We ran r2SCAN on the uranium nickel boride UNiB4 (I4/mmm) and found that its PDOS(E_F) of uranium 6d orbitals per eV per atom of U is 0.22, its PDOS(E_F) of uranium 5f orbitals per eV per atom of U is 1.77, its PDOS(E_F) of nickel 3d orbitals per eV per atom of Ni is 0.52 and its PDOS(E_F) of boron 2p orbitals per eV per atom of B is 0.095.

When intermetallic ZrCo2Ga3 (P6/mmm) is calculated with r2SCAN, the reflection dip wavelength λ_dip is 420 nm and the reflectance at the dip minimum is 40 %.

When KNaFeBr4 (P21) is calculated with r²SCAN+U+rVV10 shifted to the HSE06 gap, the static refractive index n(0) is 1.74, the ion-clamped dielectric constant is 3.04, the refractive index at 589 nm is 1.78, the Δn (long-wavelength limit) is 0.018, the 589 nm birefringence is 0.020 and the Abbe coefficient is 29.

We ran r²SCAN+rVV10 on the rubidium cadmium tin bromide RbCdSnBr6 (P-31c) and found that its net magnetic moment μ is 0.0 μ_B/atom.

When intermetallic AgIn3 (R-3m) is calculated with r2SCAN, the ε_2 at 3 eV excluding the intraband (Drude) term is 6.5 and the ε_2 at 5 eV excluding the intraband (Drude) term is 1.4.

When the scandium tin antimonide Sc6Sn2Sb (P-62m) is calculated with r2SCAN, the Sc-site μ_spin magnitude (incl. SOC) is 0.56 μ_B and the total spin moment (SOC included) is 5.76 μB per formula unit.

When the lanthanum yttrium manganese silicide LaYMn2Si2 (P4mm) is calculated with r2SCAN, the nearest-neighbour Mn–Si distance is 2.55 Å, the nearest-neighbour Y–Si distance is 3.04 Å and the nearest-neighbour La–Si distance is 3.09 Å.

When Pb3Se2I2 (C2/m) is calculated with r²SCAN+rVV10, the m_e* along b is 0.21 m_0, the m_e* (4° from [101]) is 0.35 m_0 and the effective electron mass at 27° to the c direction is 0.90 m_0.